## orthorhombic SrGa₂Te₄ (010) with a hexagonal C (0001) overlayer
r2SCAN+rVV10 results
remark: this method failed a lab check: work of separation
work per unit area to separate the interface into two free surfaces: 0.272 J m-2

## ScSi/GaAs (110) interface
r2SCAN results
interface energy per unit area: -0.376 J m-2

## hcp Tl (0001) with a fcc Pb (111) overlayer
r2SCAN+rVV10 results
work per unit area to separate the interface into two free surfaces: 1.00 J m-2
minimum interfacial distance: 3.44 Å
contact potential difference (CPD): 0.0706 eV

## cubic K₂O (111)/tetragonal AlGaAs₂ (100) [zincblende (110)] stack
r2SCAN+rVV10 with HSE06 band edges results
valence-band edge of K₂O above that of AlGaAs₂: 0.586 eV
conduction-band edge of K₂O above that of AlGaAs₂: 2.05 eV

## Pnma CaMnO3(010) on Pbca HfO2(010)
r2SCAN+rVV10 results
work per unit area to separate the interface into two free surfaces: 3.20 J m-2
minimum interfacial distance: 1.81 Å
dipole-induced potential shift at the interface: 0.331 eV

## Au₃Ni/a-SiO₂ gate stack
r2SCAN with HSE06 band edges results
remark: a learned potential made the glass; doubtful
p-type SBH: 4.33 eV

## P21/c Pb2O3(100) on Fm-3m Na2S(110)
r2SCAN+rVV10 with HSE06 band edges results
valence-band edge of Pb₂O₃ above that of Na₂S: -0.703 eV
conduction-band edge of Pb₂O₃ above that of Na₂S: -2.30 eV

## cubic HfC (100)/rhombohedral RbPrSe₂ (101̄4) contact
r2SCAN+rVV10 with HSE06 band edges results
remark: this method failed a lab check: a barrier's change between two metals on one substrate; 4f levels left out
n-type SBH: 1.26 eV
p-type SBH: 1.25 eV

## calcium acetylide [I4/mmm, no. 139], (110) face
band alignment in G0W0 (on r2SCAN's bands) results
G₀W₀ ionisation potential (IP): 6.41 eV
electron affinity χ at the G_0W_0 level: 2.88 eV

## β-Ga₂O₃/β-Al₀.₇₅Ga₁.₂₅O₃ heterostructure, strained to β-Al₀.₇₅Ga₁.₂₅O₃ (001)
a dielectric-dependent hybrid + SOC results
remark: this method failed a lab check: barrier for holes
valence-band edge of β-Ga₂O₃ above that of β-Al₀.₇₅Ga₁.₂₅O₃: 0.0394 eV

## spinel Mg₂GeO₄ (110) with a cubic Cu₃TaSe₄ (110) overlayer
r2SCAN+rVV10 results
minimum interfacial distance: 2.01 Å

## Cu [Im-3m]
r2SCAN results
formation energy from the elements: 0.04 eV atom⁻¹

## Ia-3 La2O3(110) on R-3m KTbS2(10-11)
r2SCAN+rVV10 with HSE06 band edges results
remark: 4f levels left out
valence-band edge of La₂O₃ above that of KTbS₂: -1.65 eV
conduction-band edge of La₂O₃ above that of KTbS₂: 0.116 eV

## B2 HoRh (110) with a cubic VN (100) overlayer
r2SCAN+rVV10 results
work per unit area to separate the interface into two free surfaces: 2.33 J m-2
minimum interfacial distance: 2.14 Å
contact potential difference (CPD): 0.0308 eV

## hexagonal GaN (101̄0) with a perovskite GdScO₃ (110) overlayer
r2SCAN+rVV10 results
work per unit area to separate the interface into two free surfaces: 2.06 J m-2
minimum interfacial distance: 1.89 Å
dipole-induced potential shift at the interface: -0.396 eV

## zinc-blende ZnTe (100) with a cubic NbN (100) overlayer
r2SCAN+rVV10 results
remark: this method failed a lab check: work of separation
work per unit area to separate the interface into two free surfaces: 0.957 J m-2

## Fm-3m Pt(111) on P4/nmm LaOF(101)
r2SCAN+rVV10 results
remark: this method failed a lab check: work of separation
work per unit area to separate the interface into two free surfaces: 1.22 J m-2

## orthorhombic ZrGe₂ (021) with a δ-Ni₂Si (101) overlayer
r2SCAN+rVV10 results
work per unit area to separate the interface into two free surfaces: 2.92 J m-2
minimum interfacial distance: 2.31 Å
contact potential difference (CPD): 0.202 eV

## cubic K₂PdCl₆ (110) with an α-Al (110) overlayer
r2SCAN+rVV10 results
minimum interfacial distance: 2.19 Å
dipole-induced potential shift at the interface: -2.18 eV

## trigonal AgScSe₂ (101̄0) with a rhombohedral Bi (0001) overlayer, coincidence cell 2
r2SCAN+rVV10 results
minimum interfacial distance: 3.14 Å
dipole-induced potential shift at the interface: -0.750 eV

## cubic SrTiO₃ (110) with a monoclinic La₂Si₂O₇ (011) overlayer
r2SCAN+rVV10 results
work per unit area to separate the interface into two free surfaces: 0.880 J m-2
minimum interfacial distance: 2.39 Å
dipole-induced potential shift at the interface: -0.210 eV

## SnTa₈ [I4/mmm, no. 139]
r2SCAN results
calculated band-gap energy: 0.00 eV

## SrHf₀.₅Ge₀.₅O₃/KNb₀.₇₅Sb₀.₂₅O₃ heterostructure, strained to CaSn₀.₇₅Ti₀.₂₅O₃ (001)
a dielectric-dependent hybrid + SOC results
remark: this method failed a lab check: barrier for electrons
conduction-band edge of KNb₀.₇₅Sb₀.₂₅O₃ above that of SrHf₀.₅Ge₀.₅O₃: -3.86 eV

## P-6m2 NbN(10-10) on R-3m CdCN2(11-20), fit 2
r2SCAN+rVV10 results
minimum interfacial distance: 2.29 Å
dipole-induced potential shift at the interface: 0.833 eV